Within PBE0, AgAlSiO4 in P6_3 is found to have a calculated band gap of 4.7 eV. BaSrYSbO6 in F-43m was studied in HSE06 hybrid DFT, where its calculated band gap equals 5.6 eV. Bi2SnSe4 in R-3m was studied in HSE06 hybrid DFT, where its calculated band gap equals 0.7 eV. Within HSE06 hybrid DFT, HgPtTeO6 in P-31c is found to have a calculated band gap of 2.3 eV.